DFT results

crystal & case & method & remark & result \\
\hline
C$_{2}$H$_{6}$ on clean Si$_{0.5}$Ge$_{0.5}$(100), p(2×2) reconstruction with asymmetric (buckled) dimers & coverage 0.82 per nm², intact & HSE06-D3//r2SCAN+rVV10 & the same calculation in r2SCAN+rVV10 missed its lab check; one random arrangement of the alloy & E$_{ads}$ (negative for stable adsorption) -0.36 eV \\
EtCpH adsorbed on Al/Co-terminated CoAl(110) & EtCpH: 1-ethylcyclopentadiene & r2SCAN+rVV10//rev-vdW-DF2 & the same calculation in rev-vdW-DF2 missed its lab check; the slab's lower magnetic state isn't used & adsorption energy (negative values indicate binding) -2.39 eV; energy of formation from CH$_{4}$(g) and H$_{2}$(g) 5.63 eV \\
SiH$_{3}$(NiPr$_{2}$) on fully dehydroxylated α-quartz SiO$_{2}$(0001), closed by siloxane bridges & coverage 0.70 per nm², intact & ωB97M-V//r2SCAN+rVV10 & not checked against measurements & E$_{ads}$ (negative for stable adsorption) -0.51 eV \\
acetylacetone (enol) adsorbed on amorphous HfO2 with 6.7 F per nm² & coverage 0.84 per nm², intact & rev-vdW-DF2//r2SCAN+rVV10 & not checked against measurements; one small patch, and a learned potential made the glass; the surface is metastable, as it has a lower form & E$_{ads}$ (negative for stable adsorption) -1.43 eV \\
AsH3 adsorbed on bare NiSi(010), in the setting Pnma, whose b is the shortest axis & coverage 0.89 per nm², intact & r2SCAN+rVV10 & not checked against measurements; the thin slab distorts; the surface is metastable, as it has a lower form; at best metastable, as a reacted form is lower in r2SCAN+rVV10 & E$_{ads}$ (negative for stable adsorption) -0.99 eV \\
PF$_{3}$* on Al/Rh-terminated RhAl(110) & - & rev-vdW-DF2 & this method missed its lab check & adsorption energy (negative values indicate binding) -1.74 eV; E$_{form}$ (ref. HF(g), PH$_{3}$(g), H$_{2}$(g)) -3.14 eV \\
BH$_{2}$OH* on Mo(110) & - & RPBE//rev-vdW-DF2 & the same calculation in rev-vdW-DF2 missed its lab check & adsorption energy (negative values indicate binding) -1.47 eV; E$_{form}$ (ref. BH$_{3}$(g), H$_{2}$O(g), H$_{2}$(g)) -2.78 eV \\
SiHF$_{3}$ on a C54 TiSi$_{2}$(131) surface terminated by both Si and Ti atoms (indexed with a < b < c) & - & RPBE//rev-vdW-DF2 & the same calculation in rev-vdW-DF2 missed its lab check; some starts fell apart, so it may be short-lived & adsorption energy (negative values indicate binding) -0.47 eV; E$_{form}$ (ref. HF(g), SiH$_{4}$(g), H$_{2}$(g)) -3.99 eV \\
Hdmpd adsorbed on Ru(10-11) & Hdmpd: 2,4-dimethyl-1,3-pentadiene & rev-vdW-DF2 & this method missed its lab check & adsorption energy (negative values indicate binding) -2.76 eV; energy of formation from CH$_{4}$(g) and H$_{2}$(g) 3.64 eV \\
Al/Ir-terminated IrAl(110) with adsorbed cyclo-CH$_{2}$CH$_{2}$CH$_{2}$CHCH & - & rev-vdW-DF2 & this method missed its lab check & adsorption energy (negative values indicate binding) -1.40 eV; energy of formation from CH$_{4}$(g) and H$_{2}$(g) 3.40 eV \\
Si-terminated PtSi(011) with an adsorbed I atom (axes b < a < c) & - & optB88-vdW//rev-vdW-DF2 & the same calculation in rev-vdW-DF2 missed its lab check & adsorption energy (negative values indicate binding) -2.72 eV; energy of formation from HI(g) and H$_{2}$(g) -1.64 eV \\
GaMe3 adsorbed on TiN(111), with a full layer of NH in the places of the next N & coverage 1.08 per nm², intact & rev-vdW-DF2 & not checked against measurements; an idealized termination & E$_{ads}$ (negative for stable adsorption) -0.50 eV \\
MoO2Cl2 adsorbed on Si(111), with one Cl on each top Si atom & coverage 0.87 per nm², intact & ωB97M-V//r2SCAN+rVV10 & not checked against measurements & E$_{ads}$ (negative for stable adsorption) -0.34 eV \\
HfCl4 adsorbed on Cu(100), with half a layer of Cl in fourfold hollows (c(2×2)) & coverage 0.99 per nm², intact & r2SCAN+rVV10 & not checked against measurements & E$_{ads}$ (negative for stable adsorption) -0.45 eV \\
COF$_{2}$ adsorbate on a hydroxylated α-Al$_{2}$O$_{3}$(0001) surface with a bridging OH coverage of 15.3 per nm² & coverage 0.73 per nm², intact & HSE06-D3//r2SCAN+rVV10 & not checked against measurements & E$_{ads}$ (negative for stable adsorption) -0.46 eV \\
AlMe3 adsorbed on bare rutile SnO2(110) & coverage 0.78 per nm², intact & r2SCAN+rVV10 & not checked against measurements; the gap nearly closes, so it's sensitive to the cell and method; depends on the slab's thickness; counts from the monomer, though the vapour can be largely dimers; at best metastable, as a reacted form is lower in r2SCAN+rVV10 & E$_{ads}$ (negative for stable adsorption) -1.86 eV \\